Simulation summary

CoSi (cobalt monosilicide) [P213], freestanding nanowire (growth direction [111], diameter 0.42 nm), 10 atoms per unit cell, composition Co5Si5 by PBEsol on rescaled r2SCAN geometries (remark: partly reconstructed from the ideal cut; a lower magnetic state may have been missed) -> largest atomic magnetic moment 1.44 μB, lowest atomic magnetic moment (negative if opposed to the largest) -0.37 μB, net sum of the atomic magnetic moments (per 10-atom cell) 1.97 μB
Ru [P63/mmc], cleavage on the (11-20) plane, cut between atomic planes 1.35 Å apart by DFT (r2SCAN) (remark: r2SCAN probably overstates the clean faces' magnetism) -> largest atomic magnetic moment (at a rigid opening of 1.4 Å) 0.80 μB, largest atomic magnetic moment (at a rigid opening of 1.9 Å) 1.04 μB, largest atomic magnetic moment (at a rigid opening of 2.6 Å) 1.11 μB, largest atomic magnetic moment (at a rigid opening of 3.6 Å) 1.11 μB, largest atomic magnetic moment (rigidly separated, far apart) 1.10 μB
MoSi2 [I4/mmm], free-standing 1.28 nm diameter [001] nanowire, 75 atoms per repeat, as Mo25Si50 by RPBE on rescaled r2SCAN geometries (remark: functionals differ widely on its moments; its moments gain little, and may vanish with more k-points) -> largest atomic magnetic moment 0.00 μB
NiSi [Pnma], free-standing 0.57 nm diameter [001] nanowire, 12 atoms per repeat, as Ni6Si6 by PBEsol on rescaled r2SCAN geometries (remark: partly reconstructed from the ideal cut; functionals differ widely on its moments; its moments gain little, and may vanish with more k-points) -> largest atomic magnetic moment 0.00 μB